Compound	Symmetry	System	Theory	Remark	Result
rhombohedral Ba$_{2}$AgO$_{2}$F	R$\bar{3}$m, #166	-	LDA+U	-	polycrystalline shear modulus in the Voigt-Reuss-Hill approximation 13.71 GPa; VRH Young's modulus 38.16 GPa; C$_{11}$ 93.15 GPa; C$_{12}$ 61.73 GPa; C$_{13}$ 50.49 GPa; C$_{33}$ 55.09 GPa
triclinic aluminum germanide (Al$_{5}$Ge$_{3}$)	P1, #1	-	r²SCAN	doubtful: it relaxed to a cell whose proportions differ from the given one's by over 8%; without LO-TO splitting	highest phonon wavenumber at q = 0 (without LO–TO splitting) 389 cm-1
CsKSn2O3	C2	-	GGA-PBEsol	without LO-TO splitting	highest phonon wavenumber at q = 0 (without LO–TO splitting) 639 cm-1
BaLa2O4	Fd-3m	-	HSE	-	lowest optical-branch frequency at the BZ center (negative for an imaginary mode) 70.51 cm-1
rhombohedral MnCo$_{4}$Ga$_{3}$ intermetallic	R$\bar{3}$m, #166	(0001) in-plane biaxial strain of -1.2%	PBEsol+DMFT	-	maximum PM-phase persistent d-shell moment 3.364 μB; largest instantaneous d-electron local moment 3.557 μB
tetragonal rubidium gallium telluride (RbGaTe$_{2}$)	I4/mcm, #140	-	PET-OMAD-S (machine-learned potential)	-	bulk elastic modulus 20 GPa
monoclinic titanium zirconium nitride (Ti$_{2}$Zr$_{2}$N$_{3}$)	C2/m, #12	at the lattice parameters of Ti$_{2}$V$_{2}$N$_{3}$	SOGGA	-	density of states N(E) averaged over approximately E$_{F}$ ± 0.2 eV 0.341 states/eV per atom
rhombohedral cadmium zinc indium oxide (CdZn$_{2}$In$_{2}$O$_{6}$)	R3m, #160	-	GGA-PBEsol	without LO-TO splitting	highest phonon wavenumber at q = 0 (without LO–TO splitting) 663 cm-1